Calculated properties

Within r2SCAN+rVV10, In(SeO3)Cl (space group Pbca) is found to have a nearest neighbours (Se–O) of 1.69 Å, a nearest neighbours (In–O) of 2.12 Å and a nearest neighbours (In–Cl) of 2.54 Å. Within DFT (r2SCAN), ScPd6Ge (space group Amm2) is found to have a nearest neighbours (Pd–Ge) of 2.62 Å and a nearest neighbours (Sc–Pd) of 2.70 Å. Within DFT (r2SCAN), hexagonal EuZnOSe (space group P6<sub>3</sub>mc) is found to have a nearest neighbours (Zn–O) of 1.90 Å, a nearest neighbours (Eu–O) of 2.39 Å and a nearest neighbours (Zn–Se) of 2.48 Å. Within DFT (r2SCAN), monoclinic Ti<sub>4</sub>IrZn (space group C2/m) is found to have a nearest neighbours (Ti–Ir) of 2.68 Å and a nearest neighbours (Ti–Zn) of 2.71 Å. Within DFT (r2SCAN), rhombohedral SrScS<sub>2</sub> (space group R-3m) is found to have a nearest neighbours (Sc–S) of 2.67 Å and a nearest neighbours (Sr–S) of 2.93 Å. Y4MgAuZn2 (space group R-3m) was studied in DFT (r2SCAN), where its nearest neighbours (Y–Au) equals 2.97 Å, its nearest neighbours (Y–Zn) equals 3.02 Å and its nearest neighbours (Y–Mg) equals 3.20 Å. monoclinic Gd<sub>4</sub>VO<sub>4</sub>Se<sub>4</sub> (space group C2/m) was studied in DFT (r2SCAN), where its nearest neighbours (V–O) equals 1.83 Å, its nearest neighbours (Gd–O) equals 2.25 Å, its nearest neighbours (V–Se) equals 2.62 Å and its nearest neighbours (Gd–Se) equals 3.00 Å. Within DFT (r2SCAN), Li3U2PuS6 (space group C2/m) is found to have a nearest neighbours (Li–S) of 2.73 Å, a nearest neighbours (U–S) of 2.78 Å and a nearest neighbours (Pu–S) of 2.81 Å. triclinic Cs<sub>2</sub>B<sub>4</sub>O<sub>5</sub>(OH)<sub>4</sub>·H<sub>2</sub>O (space group P-1) was studied in DFT (r2SCAN), where its nearest neighbours (H–O) equals 0.97 Å, its nearest neighbours (B–O) equals 1.36 Å and its nearest neighbours (Cs–O) equals 3.00 Å. Within r2SCAN+rVV10, orthorhombic La<sub>2</sub>OTe<sub>2</sub> (space group Ibam) is found to have a nearest neighbours (La–O) of 2.41 Å and a nearest neighbours (La–Te) of 3.28 Å. monoclinic Rb<sub>2</sub>Cd<sub>2</sub>TeO<sub>6</sub> (space group C2/m) was studied in DFT (r2SCAN), where its nearest neighbours (Te–O) equals 1.96 Å, its nearest neighbours (Cd–O) equals 2.32 Å and its nearest neighbours (Rb–O) equals 2.82 Å. Within r2SCAN+U+rVV10, monoclinic NaPbMnCl<sub>6</sub> (space group C2) is found to have a nearest neighbours (Mn–Cl) of 2.31 Å, a nearest neighbours (Na–Cl) of 2.67 Å and a nearest neighbours (Pb–Cl) of 2.71 Å. monoclinic HgAsS<sub>2</sub>Br (space group P2<sub>1</sub>/m) was studied in r2SCAN+rVV10, where its nearest neighbours (As–S) equals 2.23 Å, its nearest neighbours (Hg–S) equals 2.38 Å and its nearest neighbours (Hg–Br) equals 2.50 Å. orthorhombic MgGaSb (space group Pnma) was studied in DFT (r2SCAN), where its nearest neighbours (Ga–Sb) equals 2.88 Å and its nearest neighbours (Mg–Sb) equals 2.88 Å. tetragonal Sr<sub>2</sub>Ag<sub>3</sub>AuZn<sub>4</sub> (space group P-4m2) was studied in DFT (r2SCAN), where its nearest neighbours (Ag–Zn) equals 2.58 Å, its nearest neighbours (Au–Zn) equals 2.61 Å and its nearest neighbours (Sr–Ag) equals 3.39 Å. Within r2SCAN+rVV10, C6H10O (space group P212121) is found to have a nearest neighbours (C–H) of 1.09 Å and a nearest neighbours (C–O) of 1.22 Å. RbLi2TaSe4 (space group Ama2, orthorhombic) was studied in r2SCAN+rVV10, where its nearest neighbours (Ta–Se) equals 2.37 Å, its nearest neighbours (Li–Se) equals 2.55 Å and its nearest neighbours (Rb–Se) equals 3.67 Å. Within DFT (r2SCAN), YMn2Pd8 (space group C2/m) is found to have a nearest neighbours (Mn–Pd) of 2.67 Å, a nearest neighbours (Pd–Pd) of 2.72 Å and a nearest neighbours (Y–Pd) of 2.80 Å. hexagonal Eu(OH)<sub>3</sub> (space group P6<sub>3</sub>/m) was studied in DFT (r2SCAN), where its nearest neighbours (O–H) equals 0.96 Å and its nearest neighbours (Eu–O) equals 2.47 Å. tetragonal SrPt<sub>2</sub>ZnIn (space group I-4m2) was studied in DFT (r2SCAN), where its nearest neighbours (Pt–Pt) equals 2.64 Å, its nearest neighbours (Pt–In) equals 2.67 Å, its nearest neighbours (Pt–Zn) equals 2.67 Å and its nearest neighbours (Sr–Pt) equals 3.30 Å. Within DFT (r2SCAN), Sc4Zn2GaAl (space group R-3m) is found to have a nearest neighbours (Sc–Zn) of 2.84 Å, a nearest neighbours (Sc–Ga) of 2.85 Å and a nearest neighbours (Sc–Al) of 2.91 Å. monoclinic CrP<sub>5</sub>O<sub>15</sub> (space group Pc) was studied in r2SCAN+U+rVV10, where its nearest neighbours (P–O) equals 1.49 Å and its nearest neighbours (Cr–O) equals 1.95 Å. monoclinic LiBaPmSe<sub>3</sub> (space group P2<sub>1</sub>/m) was studied in r2SCAN+rVV10, where its nearest neighbours (Li–Se) equals 2.52 Å, its nearest neighbours (Pm–Se) equals 2.90 Å and its nearest neighbours (Ba–Se) equals 3.30 Å. monoclinic C<sub>4</sub>H<sub>12</sub>Cl<sub>4</sub>S<sub>2</sub>Zr (space group Cc) was studied in r2SCAN+rVV10, where its nearest neighbours (C–H) equals 1.09 Å, its nearest neighbours (C–S) equals 1.80 Å and its nearest neighbours (Zr–Cl) equals 2.37 Å. Within DFT (r2SCAN), tetragonal BaPd<sub>4</sub>As<sub>3</sub> (space group P4/mmm) is found to have a nearest neighbours (Pd–As) of 2.50 Å and a nearest neighbours (Ba–As) of 3.48 Å. orthorhombic Te<sub>6</sub>O<sub>11</sub>Cl<sub>2</sub> (space group Cmcm) was studied in r2SCAN+rVV10, where its nearest neighbours (Te–O) equals 1.90 Å and its nearest neighbours (Te–Cl) equals 2.99 Å. monoclinic Li<sub>4</sub>P<sub>2</sub>O<sub>8</sub>·4H<sub>2</sub>O (space group P2<sub>1</sub>/c) was studied in DFT (r2SCAN), where its nearest neighbours (H–O) equals 0.97 Å, its nearest neighbours (O–O) equals 1.48 Å, its nearest neighbours (P–O) equals 1.51 Å and its nearest neighbours (Li–O) equals 1.90 Å. orthorhombic Sc<sub>2</sub>Au<sub>3</sub>Zn<sub>5</sub> (space group Cmc2<sub>1</sub>) was studied in DFT (r2SCAN), where its nearest neighbours (Zn–Zn) equals 2.49 Å, its nearest neighbours (Au–Zn) equals 2.53 Å, its nearest neighbours (Sc–Au) equals 2.84 Å and its nearest neighbours (Sc–Zn) equals 2.85 Å. Within DFT (r2SCAN), monoclinic Co<sub>2</sub>Pd<sub>5</sub>Pt<sub>4</sub> (space group P2/m) is found to have a nearest neighbours (Co–Co) of 2.39 Å, a nearest neighbours (Co–Pd) of 2.59 Å, a nearest neighbours (Co–Pt) of 2.59 Å and a nearest neighbours (Pd–Pd) of 2.71 Å. Within DFT (r2SCAN), monoclinic Y<sub>4</sub>Ni<sub>2</sub>AlGe<sub>4</sub> (space group C2/m) is found to have a nearest neighbours (Ni–Ge) of 2.38 Å, a nearest neighbours (Al–Ge) of 2.75 Å and a nearest neighbours (Y–Ge) of 2.88 Å. Within DFT (r2SCAN), cubic VNiRhGa (space group F-43m) is found to have a nearest neighbours (Ni–Ga) of 2.56 Å, a nearest neighbours (V–Ni) of 2.56 Å and a nearest neighbours (V–Rh) of 2.56 Å. orthorhombic TaCrSi<sub>2</sub> (space group Pbam) was studied in DFT (r2SCAN), where its nearest neighbours (Cr–Si) equals 2.34 Å, its nearest neighbours (Si–Si) equals 2.36 Å and its nearest neighbours (Ta–Si) equals 2.62 Å.